compound & symmetry & case & method & remark & hole mass (harmonic mean over directions) [m_e] \\
\hline
InF₃ & #167 & (0001) biaxial strain, ε∥ = -3%, ε⊥ = 0 & LDA & doubtful & 5.142 \\
LaAgTiO₄ & #129 & under 9 GPa pressure & r2SCAN & - & 1.175 \\
Ga₂STe₂ & #12 & - & r2SCAN+D3(BJ) & - & 0.405 \\
C₄H₄S₂ & #4 & - & HSE06+D3 & doubtful & 3.639 \\